Calculated properties

DFT-LDA run on Zn7Rh in Fm-3m, #225 finished: density of states within about 0.4 eV of the Fermi level = 0.344 states/eV per atom
HSE06 hybrid DFT run on PbAgNa2Cl6 in R3, #146, S_Cl (site 2 of 2), 1 in every 24 substituted finished: density of states within about 0.4 eV of the Fermi level = 0.195 states/eV per atom
r2SCAN meta-GGA run on In4ScY2La in R-3m, #166, neutral V_Sc, supercell size: 32 atoms finished: density of states within about 0.4 eV of the Fermi level = 0.623 states/eV per atom
r2SCAN meta-GGA run on AgPdSrSi2 in I-4m2, #119 finished: density of states within about 0.4 eV of the Fermi level = 0.404 states/eV per atom
HSE06 hybrid DFT run on Pd7Fe in Fm-3m, #225, neutral N_i, supercell size: 32 atoms finished: density of states within about 0.4 eV of the Fermi level = 0.580 states/eV per atom, spin polarisation near the Fermi level = -52.92 %, net spin moment of the cell = 22.02 μB, largest spin moment on one atom = 3.883 μB
WC run on Y2InP in R-3m finished: density of states within about 0.4 eV of the Fermi level = 0.518 states/eV per atom
DFT-LDA run on Co2IrSc4 in R-3m, #166, neutral V_Co, supercell size: 28 atoms finished: density of states within about 0.4 eV of the Fermi level = 0.632 states/eV per atom
GGA-PBEsol run on TiVO4 in I41md, N substituting for O (next to 1 Ti and 2 V), 1 in 24 finished: density of states within about 0.4 eV of the Fermi level = 0.324 states/eV per atom, spin polarisation near the Fermi level = 73.59 %, net spin moment of the cell = 5 μB, largest spin moment on one atom = 0.795 μB